Pd₂Au₆Al (C2/m, no. 12), (1 1 0)-oriented surface, 5.8 Å film
functional: PBEsol
mean nearest-neighbour distance: 2.560 angstrom
slab thickness d between the centres of the outermost atoms: 4.804 angstrom
closest atom–atom distance: 2.434 angstrom

W₅RuPt₄ (P4/mmm, no. 123), (1 0 1)-oriented surface, 10.8 Å film
functional: r2SCAN
mean nearest-neighbour distance: 2.649 angstrom
slab thickness d between the centres of the outermost atoms: 10.14 angstrom
closest atom–atom distance: 2.485 angstrom